Calculated properties

At the hybrid DFT (HSE06) level, triclinic Cl₅LiSn₂ (P1, No. 1) shows a B_0 of 5 GPa.
According to hybrid DFT (HSE06), orthorhombic As₂SSc₃ (Immm, No. 71) has an atomic volume of 19.4 Å³ per atom.
At the optB88-vdW level, hexagonal As₂BaZr (P6₃/mmc, No. 194) shows a mean density of states in a window of roughly ±0.2 eV centred on E_F of 0.192 states/eV per atom.
At the hybrid DFT (HSE06) level, HfNb3Zn4 (I4/mmm) shows an atomic volume of 16.5 Å³ per atom.